When As2OSeS (C2/m, monoclinic) is calculated with LDA (remark: doubtful: it includes the strain energy of another functional's geometry), the enthalpy of mixing ΔH_mix from the C2/m end members As2OS2 and As2OSe2 is -4.934 meV per atom.
We ran SevenNet-0+D3(BJ) (machine-learned potential) on As4O2Se3S (Cm, monoclinic) (remark: doubtful: the cell and its end members may not have kept one structure) and found that its enthalpy of mixing ΔH_mix from the C2/m end members As2OS2 and As2OSe2 is 5.833 meV per atom.
We ran r2SCAN+D3(BJ) on As4O2SeS3 (Cm, monoclinic) (remark: doubtful: the cell and its end members may not have kept one structure) and found that its enthalpy of mixing ΔH_mix from the C2/m end members As2OS2 and As2OSe2 is 6.414 meV per atom.